We ran DFT-HSE06 on α-PbO2 (Pbcn) and found that its calculated energy band gap is 0.20 eV. In experiments on PbO2 (β, P42/mnm), the optical gap is 1.7 eV.